Calculated properties

r2SCAN+rVV10 predicts that SiTeO5 (space group Pnma, orthorhombic) has a formation energy of -1.87 eV per atom.

r²SCAN gives YSiB2O5N (space group P-1) a formation energy of -2.63 eV per atom.

r²SCAN predicts that V3W5Cu2 (space group P4/nmm, tetragonal) has a formation energy of -0.06 eV per atom.

r²SCAN gives Ti3MnC4 (space group Cmmm, orthorhombic) a formation energy of -0.67 eV per atom.

r2SCAN+rVV10 predicts that BiB4N4 (space group R-3m, rhombohedral) has a formation energy of -1.19 eV per atom.

r²SCAN predicts that NbSeF2 (space group Cmmm, orthorhombic) has a formation energy of -2.38 eV per atom.

r²SCAN gives InMo3O3 (space group C2/m, monoclinic) a formation energy of -1.29 eV per atom.

r2SCAN+U+rVV10 predicts that CoO(CO2)F (space group P-1, triclinic) has a formation energy of -1.40 eV per atom.

r2SCAN+rVV10 predicts that HgCd2BeTe4 (space group P2_1, monoclinic) has a formation energy of -0.40 eV per atom.

r²SCAN predicts that In2N (space group P-3m1, trigonal) has a formation energy of 0.19 eV per atom.

r²SCAN gives Ga5Ge3 (space group P-43m) a formation energy of 0.18 eV per atom.

r2SCAN+U gives Mg3V7Si5O20 (space group C2/m, monoclinic) a formation energy of -2.75 eV per atom.

r²SCAN gives Co5Ni2 (space group C2/m, monoclinic) a formation energy of 0.00 eV per atom.

r²SCAN predicts that Zr6AlGe (space group Fm-3m, cubic) has a formation energy of -0.35 eV per atom.

r2SCAN+rVV10 gives CaAc2AgAs3 (space group R3m, rhombohedral) a formation energy of -1.35 eV per atom.

r2SCAN+rVV10 gives MgFe2Se4 (space group P222, orthorhombic) a formation energy of -0.60 eV per atom.